With PET-OMat-S (machine-learned potential), we obtain for tetragonal CeBiTe (P4/nmm) a G$_{VRH}$ of 28.28 GPa, a polycrystalline Young's modulus (Hill) of 71.76 GPa, a stiffness matrix element C11 of 90.88 GPa, a stiffness matrix element C12 of 54.04 GPa, a stiffness matrix element C13 of 26.77 GPa and a stiffness matrix element C33 of 77.26 GPa.

With SevenNet-l3i5 (machine-learned potential), we obtain for tetragonal RuNi$_4$Al$_5$ (P4/mmm) a G$_{VRH}$ of 47.24 GPa, a polycrystalline Young's modulus (Hill) of 129.2 GPa, a stiffness matrix element C11 of 201.0 GPa, a stiffness matrix element C12 of 145.9 GPa, a stiffness matrix element C13 of 139.3 GPa and a stiffness matrix element C33 of 210.3 GPa.

Calculations on triclinic Ga$_2$Al$_2$PSb$_3$ (P1) (ordered, space group P1, 42% unlike pairs) with PET-OMAD-S+D3(BJ) (machine-learned potential) yield a G$_{VRH}$ of 29.43 GPa, a polycrystalline Young's modulus (Hill) of 75.92 GPa, a maximum zone-centre vibrational frequency of the computational cell of 409.9 cm^-1, an E − E(C2 ordering) of 9.251 meV/atom, a ν$_{VRH}$ of 0.290 and a Vickers hardness predicted by an empirical model of 4.443 GPa.

Calculations on AlAsS4 (I-4) with DFT (PBEsol) yield a G$_{VRH}$ of 13.09 GPa, a polycrystalline Young's modulus (Hill) of 32.27 GPa, a stiffness matrix element C11 of 37.28 GPa, a stiffness matrix element C12 of 0.50 GPa and a stiffness matrix element C13 of 20.80 GPa.

Calculations on trigonal Cs$_2$IrF$_6$ (P-3m1) with r2SCAN meta-GGA yield a G$_{VRH}$ of 11.25 GPa, a polycrystalline Young's modulus (Hill) of 29.44 GPa, a stiffness matrix element C11 of 45.86 GPa, a stiffness matrix element C12 of 22.62 GPa, a stiffness matrix element C13 of 16.82 GPa and a stiffness matrix element C33 of 31.79 GPa.

Calculations on orthorhombic HgBe$_3$S$_3$Se (Pmm2) with PET-OMat-S (machine-learned potential) yield a G$_{VRH}$ of 44.15 GPa, a polycrystalline Young's modulus (Hill) of 110.7 GPa, a ν$_{VRH}$ of 0.254, a longitudinal sound velocity v$_l$ (polycrystalline) of 5.337 km s⁻¹, a transverse elastic wave velocity in the polycrystal of 3.065 km s⁻¹ and a Θ$_D$ (elastic) of 388.3 K.

With SevenNet-l3i5 (machine-learned potential), we obtain for rhombohedral MgTiBr$_6$ (R-3) a G$_{VRH}$ of 13.21 GPa, a polycrystalline Young's modulus (Hill) of 32.61 GPa, a stiffness matrix element C11 of 33.52 GPa, a stiffness matrix element C12 of 6.94 GPa, a stiffness matrix element C13 of 15.82 GPa and a stiffness matrix element C33 of 46.44 GPa.

With MACE-MPA-0 (machine-learned potential), we obtain for tetragonal YFeCd$_5$ (P4/mmm) (remark: not the ground state) a G$_{VRH}$ of 25.60 GPa, a polycrystalline Young's modulus (Hill) of 66.16 GPa, a maximum zone-centre vibrational frequency of the computational cell of 186.0 cm^-1, a ν$_{VRH}$ of 0.292, a longitudinal sound velocity v$_l$ (polycrystalline) of 3.448 km s⁻¹ and a transverse elastic wave velocity in the polycrystal of 1.868 km s⁻¹.

Calculations on Ba2CdWO6 (Fm-3m) (on the lattice of Ba2MnWO6) with DFT (PBEsol) yield a G$_{VRH}$ of 71.87 GPa, a polycrystalline Young's modulus (Hill) of 191.1 GPa, a stiffness matrix element C11 of 317.1 GPa, a stiffness matrix element C12 of 121.4 GPa and a stiffness matrix element C44 of 58.35 GPa.

With DFT (PBEsol), we obtain for tetragonal TiGeO$_4$ (I4$_1$/amd) a G$_{VRH}$ of 78.25 GPa, a polycrystalline Young's modulus (Hill) of 209.8 GPa, a stiffness matrix element C11 of 336.9 GPa, a stiffness matrix element C12 of 133.0 GPa and a stiffness matrix element C13 of 165.4 GPa.

With SevenNet-l3i5 (machine-learned potential), we obtain for ordered Ba0.5Sr0.5RhO3 (P3m1, no. 156) a G$_{VRH}$ of 12.61 GPa, a polycrystalline Young's modulus (Hill) of 35.22 GPa, a stiffness matrix element C11 of 103.5 GPa, a stiffness matrix element C12 of 45.80 GPa, a stiffness matrix element C13 of 29.32 GPa and a stiffness matrix element C33 of 97.25 GPa.

With HSE06 hybrid DFT, we obtain for tetragonal Ba$_6$SiGeO$_2$ (P4/mmm) a G$_{VRH}$ of 28.52 GPa, a polycrystalline Young's modulus (Hill) of 69.70 GPa, a stiffness matrix element C11 of 81.79 GPa, a stiffness matrix element C12 of 21.78 GPa, a stiffness matrix element C13 of 21.83 GPa and a stiffness matrix element C33 of 81.70 GPa.

Calculations on AcCd2BiO6 (R3) with MACE-MPA-0 (machine-learned potential) yield a G$_{VRH}$ of 37.51 GPa, a polycrystalline Young's modulus (Hill) of 100.3 GPa, a stiffness matrix element C11 of 171.3 GPa, a stiffness matrix element C12 of 97.59 GPa, a stiffness matrix element C13 of 70.93 GPa and a stiffness matrix element C33 of 123.1 GPa.

Calculations on tetragonal Ca$_2$Ni$_2$O$_5$ (P4/mmm) with MACE-MPA-0 (machine-learned potential) yield a G$_{VRH}$ of 33.23 GPa, a polycrystalline Young's modulus (Hill) of 90.86 GPa, a stiffness matrix element C11 of 161.9 GPa, a stiffness matrix element C12 of 150.8 GPa, a stiffness matrix element C13 of 69.23 GPa and a stiffness matrix element C33 of 149.6 GPa.

With PET-OMat-S (machine-learned potential), we obtain for tetragonal CoAl$_4$Ni$_2$Cu (P4mm) a G$_{VRH}$ of 69.91 GPa, a polycrystalline Young's modulus (Hill) of 181.1 GPa, a stiffness matrix element C11 of 192.2 GPa, a stiffness matrix element C12 of 128.7 GPa, a stiffness matrix element C13 of 123.7 GPa and a stiffness matrix element C33 of 192.1 GPa.

With SevenNet-0 (machine-learned potential), we obtain for MnCo2Si (Fm-3m) (on the lattice of MnRh2Si) a G$_{VRH}$ of 37.85 GPa, a polycrystalline Young's modulus (Hill) of 102.2 GPa, a stiffness matrix element C11 of 149.4 GPa, a stiffness matrix element C12 of 96.51 GPa, a stiffness matrix element C44 of 48.09 GPa and a ν$_{VRH}$ of 0.351.